SnSe, 2D slab, +2.4% in-plane biaxial strain by SevenNet-0 (machine-learned potential) => E(ε) − E(0) 6.392 meV per atom, mean normal membrane stress (tension positive) 0.817 N/m
monoclinic Zn2GaAl3O8 (space group Cm), uniaxial strain ε = +2% along [010] by GGA-PBEsol => E(ε) − E(0) 1.897 meV per atom, tension-positive uniaxial stress 3.154 GPa
rhombohedral Cd2SSe (space group R3m), +1.5% isotropic strain within the (0001) plane by Stillinger-Weber (force field) => E(ε) − E(0) 4.498 meV per atom, half-trace of the in-plane stress tensor (compression negative) 1.796 GPa
PbSnSeTe (space group P4/mmm), +2% uniaxial strain along [110], other dimensions held by PET-MAD-S 1.6 (machine-learned potential) => E(ε) − E(0) 3.869 meV per atom, tension-positive uniaxial stress 1.919 GPa
orthorhombic CoB (space group Pnma), uniaxial strain ε = -1.2% along [010] by PET-OMat-S (machine-learned potential) => E(ε) − E(0) 1.283 meV per atom, tension-positive uniaxial stress -4.317 GPa
trigonal In5GaPAs5 (space group P3m1), -1.5% isotropic strain within the (0001) plane by GGA-PBEsol => E(ε) − E(0) 4.823 meV per atom, half-trace of the in-plane stress tensor (compression negative) -1.928 GPa
4H-Ge, +0.75% isotropic strain within the (10-10) plane by MACE-MPA-0 (machine-learned potential) => E(ε) − E(0) 1.292 meV per atom, half-trace of the in-plane stress tensor (compression negative) 1.159 GPa
cubic TiO2 (space group Fd-3m), (001)-plane biaxial strain: +2.25%, cell clamped out of plane by GGA-PBE => E(ε) − E(0) 14.20 meV per atom, half-trace of the in-plane stress tensor (compression negative) 3.917 GPa
GeSb2STe3, 2D slab, uniaxially strained in-plane by +3%, normal to a shortest lattice vector by PET-OMat-S (machine-learned potential) => E(ε) − E(0) 2.201 meV per atom, uniaxial membrane stress (negative in compression) 1.054 N/m
rhombohedral SnGe (space group R3m), +1.6% isotropic strain within the (0001) plane by GFN1-xTB (tight binding) => E(ε) − E(0) 4.745 meV per atom, half-trace of the in-plane stress tensor (compression negative) 1.519 GPa
β-Ga2O3 (space group C2/m), +2% uniaxial strain along [010], other dimensions held by GGA-PBE => E(ε) − E(0) 3.816 meV per atom, tension-positive uniaxial stress 5.867 GPa
ScN (space group P63/mmc), +3.38% shear strain between [0001] and [1-100] by DFT-LDA => E(ε) − E(0) 6.274 meV per atom, τ 4.611 GPa
orthorhombic Ge3Si7 (space group Imm2), -1.5% isotropic strain within the (001) plane by Tersoff (force field) => E(ε) − E(0) 4.371 meV per atom, half-trace of the in-plane stress tensor (compression negative) -2.272 GPa
L12 Ni3Fe, uniaxial strain ε = -0.5% along [001] by MACE-MPA-0 (machine-learned potential) => E(ε) − E(0) 0.168 meV per atom, tension-positive uniaxial stress -0.960 GPa
TiSnS4, 2D slab, +1% in-plane biaxial strain by GGA-PBE => E(ε) − E(0) 1.394 meV per atom, mean normal membrane stress (tension positive) 0.805 N/m
hexagonal SiO2 (space group P6422), uniaxial strain ε = -1.5% along [1-100] by non-SCC DFTB (tight binding) => E(ε) − E(0) 1.113 meV per atom, tension-positive uniaxial stress -1.804 GPa